Computed values

a learned potential, on a structure that the potential relaxed and DFT didn't run on Ca2 Hf1 O6 Si1 [P2_1/c, #14] finished: volume by a learned potential, on a structure that it relaxed and DFT didn't = 10.83 Å³ per atom, formation energy by a learned potential, on a structure that it relaxed and DFT didn't = -3.489 eV per atom, energy above rivals by a learned potential, on a structure that it relaxed and DFT didn't = 103 meV per atom
a learned potential, on a structure that the potential relaxed and DFT didn't run on Be1 Pt1 Ti2 [Fm-3m, #225] finished: volume by a learned potential, on a structure that it relaxed and DFT didn't = 14.54 Å³ per atom, formation energy by a learned potential, on a structure that it relaxed and DFT didn't = -0.377 eV per atom, energy above rivals by a learned potential, on a structure that it relaxed and DFT didn't = 270 meV per atom